DFT results

We ran DFT-HSE06 on Mg6ZnSi (Pm-3) and found that its bulk modulus B is 46 GPa.